{"compound": "Nb3SnSe2S6", "system": "2D slab, +1.5% biaxial strain in its plane", "method": "DFT-PBEsol", "average nearest-neighbor distance ⟨dNN⟩ [angstrom]": 2.500, "vertical height h between the lowest and highest atoms [angstrom]": 3.238, "shortest Nb–neighbor distance in the first coordination shell [angstrom]": 2.456, "distance from niobium to the furthest atom in its first coordination sphere [angstrom]": 2.637}
{"compound": "AlBN2", "space_group": "P3m1", "system": "+4.5% biaxial strain in the (0001) plane", "method": "GW (G₀W₀@LDA)", "calculated bandgap energy [eV]": 5.80}
{"compound": "MgZn4SeTe4", "space_group": "Imm2", "system": "+2.4% uniaxial strain along [001]", "method": "HSEsol", "calculated min. direct gap [eV]": 1.875}
{"compound": "NbCrCSi", "space_group": "R3m", "system": "at 6 GPa", "method": "PBE+rVV10L", "total magnetic moment per atom [μB/atom]": 0.19}
{"compound": "C11b molybdenum digermanide", "method": "DFT-r2SCAN", "average DOS within approximately ±0.2 eV of the Fermi level [states/eV per atom]": 0.154, "Fermi velocity averaged over the Fermi surface [10⁵ m/s]": 4.164}
{"compound": "Co3NiSi8", "space_group": "Pm-3m", "system": "+2% uniaxial strain along [110]", "method": "SCAN", "average DOS within approximately ±0.4 eV of the Fermi level [states/eV per atom]": 0.280}
{"compound": "BaAl2ZrO6", "space_group": "P4/mmm", "method": "HSE06@PBE", "calculated bandgap energy [eV]": 3.60}
{"compound": "cubic diamond (carbon)", "system": "+1% biaxial strain in the (111) plane", "method": "r2SCAN+D3(BJ)", "strain energy per atom [meV atom⁻¹]": 4.093, "half-trace of the in-plane stress tensor (compression negative) [GPa]": 12.44}
{"compound": "Hf5NbN6", "space_group": "C2/m", "method": "MACE-MPA-0 (machine-learned potential)", "volume [Å³/atom]": 11.6}
{"compound": "BaO6BrCl", "space_group": "Cc", "method": "DFT-PBEsol", "remark": "doubtful", "electron effective mass [m0]": 1.77}
{"compound": "PdNiSi2", "space_group": "P21/m", "system": "+4.5% biaxial strain in the (001) plane", "method": "DFT-PBE", "distance from palladium to the furthest atom in its first coordination sphere [angstrom]": 2.934, "out-of-plane strain ε⊥ for the (001) orientation [%]": -4.983}
{"compound": "CoPt3Si4", "space_group": "Pm", "method": "PET-OMat-S (machine-learned potential)", "lowest Γ-point phonon frequency excluding acoustic modes (imaginary reported as negative) [cm-1]": 50.88}
{"compound": "Al8P7As", "space_group": "R3m", "system": "-0.75% biaxial strain in the (0001) plane", "method": "DFT-PBE", "directionally averaged hole effective mass (harmonic mean) [m0]": 0.400, "strain energy per atom [meV atom⁻¹]": 1.403, "half-trace of the in-plane stress tensor (compression negative) [GPa]": -1.381}
{"compound": "Zn4SnSiO8", "space_group": "I-4", "system": "on the lattice of Zn4GeSiO8", "method": "DFT-PBEsol", "remark": "doubtful", "directionally averaged hole effective mass (harmonic mean) [m0]": 4.227}
{"compound": "LaAlZrO5", "space_group": "Amm2", "system": "at 6 GPa", "method": "DFT-HSE06", "calculated bandgap energy [eV]": 5.04}
{"compound": "RuRhCo2", "space_group": "Cm", "method": "DFT-PBE", "enthalpy of formation [eV/atom]": 0.10}
{"compound": "MnFe2", "space_group": "C2/m", "system": "-1.6% biaxial strain in the (010) plane", "method": "DFT-PBEsol", "cell length a [angstrom]": 7.591, "cell length b [angstrom]": 3.492, "unit cell dimension c [angstrom]": 2.411, "crystallographic density Dx [g cm⁻³]": 9.070, "average nearest-neighbor distance ⟨dNN⟩ [angstrom]": 2.403, "shortest Mn–neighbor distance in the first coordination shell [angstrom]": 2.403}
{"compound": "Cd7SSe2Te4", "space_group": "Cm", "method": "Stillinger-Weber (force field)", "remark": "without LO-TO splitting", "top zone-centre optical mode [cm-1]": 343}
{"compound": "TiSi2O6", "space_group": "C222", "method": "mBJ", "calculated min. direct gap [eV]": 5.104}
{"compound": "EuCuZn4", "space_group": "Cmmm", "method": "PBE+U", "enthalpy of formation [eV/atom]": -0.12}
{"compound": "boron nitride", "space_group": "P-6m2", "system": "-1.5% biaxial strain in the (0001) plane", "method": "GFN1-xTB (tight binding)", "strain energy per atom [meV atom⁻¹]": 14.62, "half-trace of the in-plane stress tensor (compression negative) [GPa]": -17.48}
{"compound": "YMn6Sn6", "space_group": "P6/mmm", "method": "DFT-PBE", "enthalpy of formation [eV/atom]": -0.13}
{"compound": "CsCr2O6", "space_group": "Fd-3m", "method": "DFT (LDA)", "total magnetic moment per atom [μB/atom]": 0.07}
{"compound": "alpha-ferrous sulfate", "system": "no spin", "method": "DFT-PBE", "E − EFM (reference started ferromagnetic) [meV per Fe atom]": 1380}
{"compound": "AgInCl4", "space_group": "C2/m", "system": "+1.5% biaxial strain in the (100) plane, other dimensions held", "method": "PET-OMAD-S+D3(BJ) (machine-learned potential)", "lowest Γ-point phonon frequency excluding acoustic modes (imaginary reported as negative) [cm-1]": 34.47}
{"compound": "GeSn2N4", "space_group": "Pm", "method": "PET-OMat-S (machine-learned potential)", "enthalpy of formation [eV/atom]": 0.18}
{"compound": "Mo3AlC2", "space_group": "P63/mmc", "system": "on the lattice of Ta3AlC2", "method": "DFT-PBEsol", "average nearest-neighbor distance ⟨dNN⟩ [angstrom]": 2.260, "average distance from the Mo site to the atoms in its nearest-neighbour shell [angstrom]": 2.158}
{"compound": "WSSe", "space_group": "Cm", "system": "-1.5% uniaxial strain along [010]", "method": "vdW-DF-cx", "electron effective mass [m0]": 0.50}
{"compound": "In2GaSb3", "space_group": "I-4m2", "method": "PET-OMat-S (machine-learned potential)", "G_Hill [GPa]": 19.42, "E_Hill [GPa]": 49.60, "elastic tensor component C11 [GPa]": 66.45, "elastic tensor component C12 [GPa]": 15.56, "elastic tensor component C13 [GPa]": 28.95, "elastic tensor component C33 [GPa]": 54.08}
{"compound": "germanium nitride", "space_group": "P31c", "system": "+2.4% uniaxial strain along [0001]", "method": "DFT-PBEsol", "remark": "doubtful", "directionally averaged hole effective mass (harmonic mean) [m0]": 1.464}
{"compound": "bromellite (beryllium oxide)", "system": "+0.5% biaxial strain in the (0001) plane", "method": "DFT-PBEsol", "cell length a [angstrom]": 2.710, "unit cell dimension c [angstrom]": 4.369, "crystallographic density Dx [g cm⁻³]": 2.990, "average nearest-neighbor distance ⟨dNN⟩ [angstrom]": 1.652, "shortest Be–neighbor distance in the first coordination shell [angstrom]": 1.652, "distance from beryllium to the furthest atom in its first coordination sphere [angstrom]": 1.654, "measured": "unstrained BeO (P63mc): density 3.01 g/cm³ (theoretical density); unstrained BeO (hexagonal, P63mc): a = 2.7, c = 4.384 Å"}
{"compound": "ordered In0.75Ga0.25As0.75Sb0.25", "space_group": "Amm2", "method": "DFT-PBEsol", "cell length a [angstrom]": 4.310, "cell length b [angstrom]": 8.629, "unit cell dimension c [angstrom]": 12.20, "crystallographic density Dx [g cm⁻³]": 5.566, "average nearest-neighbor distance ⟨dNN⟩ [angstrom]": 2.603}